Calculated properties

Formula  Space group  Method  Result
Cs2SnAs2S6  P-3m1  r2SCAN+rVV10  ⟨V_Bader⟩(Cs) 35.9 Å^3; ⟨V_Bader⟩(Sn) 15.2 Å^3; ⟨V_Bader⟩(As) 20.8 Å^3; ⟨V_Bader⟩(S) 29.7 Å^3
PtAg3Au4  I4/mmm  r²SCAN  ⟨V_Bader⟩(Pt) 17.9 Å^3; ⟨V_Bader⟩(Ag) 15.3 Å^3; ⟨V_Bader⟩(Au) 18.2 Å^3
RbScSe4  P4/nbm  r2SCAN+rVV10  ⟨V_Bader⟩(Rb) 28.3 Å^3; ⟨V_Bader⟩(Sc) 11.0 Å^3; ⟨V_Bader⟩(Se) 28.9 Å^3
RbOH·H2O  Cmc2_1  r²SCAN  ⟨V_Bader⟩(Rb) 26.0 Å^3; ⟨V_Bader⟩(O) 18.6 Å^3; ⟨V_Bader⟩(H) 1.8 Å^3
La3Pd2PtIn3  P-62m  r²SCAN  ⟨V_Bader⟩(La) 22.7 Å^3; ⟨V_Bader⟩(Pd) 26.4 Å^3; ⟨V_Bader⟩(Pt) 26.1 Å^3; ⟨V_Bader⟩(In) 23.5 Å^3
Ba2Pd5Sb4  Fmmm  r2SCAN+rVV10  ⟨V_Bader⟩(Ba) 28.1 Å^3; ⟨V_Bader⟩(Pd) 22.3 Å^3; ⟨V_Bader⟩(Sb) 25.3 Å^3
EuFe2(SeO3)4  P2/m  r2SCAN+U  ⟨V_Bader⟩(Eu) 17.3 Å^3; ⟨V_Bader⟩(Fe) 8.0 Å^3; ⟨V_Bader⟩(Se) 14.7 Å^3; ⟨V_Bader⟩(O) 14.6 Å^3
AuInGeS3  Cmcm  r²SCAN  ⟨V_Bader⟩(Au) 24.2 Å^3; ⟨V_Bader⟩(In) 15.0 Å^3; ⟨V_Bader⟩(Ge) 17.2 Å^3; ⟨V_Bader⟩(S) 24.4 Å^3